Calculated properties

Au4CuAg4 (I-42m); HSE06; theoretical E_gap: 0.0 eV
SrPbZn2O2S2 (P3m1); B3LYP; theoretical E_gap: 3.7 eV
V2CrMn (P4/mmm); HSE06; theoretical E_gap: 0.0 eV
Pd2Pt3Ni2 (I4mm), keeping the Co2Pt3Ni2 lattice; HSE06; theoretical E_gap: 0.0 eV